Calculations on rhombohedral CuCo3Ti2 in R-3m with PBEsol (remark: without LO-TO splitting) yield an ω_max(Γ) of 407 cm⁻¹.

With MACE-MPA-0 (machine-learned potential), we obtain for orthorhombic BiLiRb2 in Cmcm a formation energy from the elements of -0.39 eV atom⁻¹.